Calculated properties

a Σ7 twist (0001) grain boundary in Ru with O in hole 1 and P for its roomy atom / r2SCAN meta-GGA / segregation energy per defect -1.39 eV / boundary energy 0.18 J/m² / excess volume 0.483 Å
Mo Σ5(210) GB with one vacancy at its large-volume site and another at its small-volume site / LDA (VASP, on a learned potential's structure, grain ang: 16, mesh ang: 16, relaxed ang: 12) / segregation energy per defect -2.17 eV / boundary energy 3.162 J/m²
P-doped Rh Σ11(113) GB (tight substitutional site) / r2SCAN meta-GGA / segregation energy per defect -0.89 eV / boundary energy -0.69 J/m² / excess volume 1.12 Å / specific resistance 0.585 fΩ m²
Σ5 (210) grain boundary in copper with sulfur replacing the host atom at the spacious site / r2SCAN meta-GGA / segregation energy per defect -1.26 eV / boundary energy -0.406 J/m² / excess volume 1.35 Å / specific resistance 0.849 fΩ m²
a Σ27(552) grain boundary in Mo with S in hole 1 / r2SCAN (our DFT code, on a learned potential's structure, grain ang: 16, mesh ang: 32, relaxed ang: 11) / segregation energy per defect -2.60 eV / boundary energy 1.07 J/m²
Mo Σ5(310) GB with interstitial O (site 1) in a 2× supercell / r2SCAN (our DFT code, on a learned potential's structure, mesh ang: 32) / segregation energy per defect -2.07 eV / boundary energy 0.81 J/m²
Σ = 11 (113) CSL boundary in iridium with P inserted in void 1 and H in place of the tightly packed Ir atom / LDA (VASP, on a learned potential's structure, mesh ang: 32) / segregation energy per defect -0.95 eV / boundary energy -1.89 J/m²
Rh Σ11(332) with C_i at GB site 1 / r2SCAN meta-GGA / segregation energy per defect -0.18 eV / boundary energy 1.11 J/m² / excess volume 0.294 Å / specific resistance 0.408 fΩ m²
W Σ5(310) GB with C inserted into cavity 1 / r2SCAN (our DFT code, on a learned potential's structure, mesh ang: 24, spin orbit: True) / segregation energy per defect -2.77 eV / boundary energy -0.39 J/m²
C-doped Ru (10-12) GB (model 2, dopants at interstitial site 3 and the open substitutional site) / r2SCAN (our DFT code, on a learned potential's structure, grain ang: 14, mesh ang: 32, relaxed ang: 9) / segregation energy per defect -0.0100 eV / boundary energy 1.45 J/m²
Σ17(223) grain boundary in Ir with H at interstitial site 2, C at interstitial site 3, substitutional N at the loose site and substitutional P at the tight site / LDA (VASP, on a learned potential's structure, grain ang: 12, mesh ang: 21) / segregation energy per defect -1.06 eV
Σ5 (310) grain boundary in iridium with chlorine replacing the host atom at the spacious site / r2SCAN (our DFT code, on a learned potential's structure, grain ang: 16, mesh ang: 40, relaxed ang: 11) / segregation energy per defect -2.68 eV